First-principles data

Compound & Symmetry & System & Theory & Remark & Formation energy E_f [eV] \\
\hline
Mg6ZnAl & C2/m & neutral zinc interstitial, 32-atom cell, from the pure elements & PET-MAD-S 1.6 (machine-learned potential) & - & 0.85 \\
ordered Ga0.125Al0.875N & Amm2 & neutral gallium monovacancy, 64-atom cell, from the pure elements & vdW-DF & doubtful: it includes the strain energy of another functional's geometry & 4.82 \\
SnPt2SSe5 & P3m1 & neutral platinum monovacancy (next to 3 S and 3 Se), 36-atom cell, from the pure elements & r2SCAN+rVV10 & doubtful: it includes the strain energy of another functional's geometry & 4.48 \\
W2Ru3Co3 & P-6m2 & neutral tungsten on the cobalt site, 24-atom cell, from the pure elements & PET-OMat-S (machine-learned potential) & - & 0.69 \\